[PBE0] carbon (space group Fd3̄m), neutral carbon self-interstitial, simulation box of 32 atoms (remark: doubtful): calculated maximum gap around the Fermi energy = 3.158 eV [observed: undoped C (diamond, Fd-3m): band gap 5.45 eV]